Simulation summary

We ran PBE on Ge substituting for In (site 3 of 3) in In3AlO6 (R3) (16.7% Ge) and found that its calculated widest band gap in the vicinity of the Fermi level is 1.193 eV and its calculated highest occupied to lowest unoccupied eigenvalue gap is 0.000 eV. When a neutral S vacancy (site 1 of 4) in WMoS2Se2 (P3m1) (36-atom cell) is calculated with PBE, the calculated highest occupied to lowest unoccupied eigenvalue gap is 0.048 eV.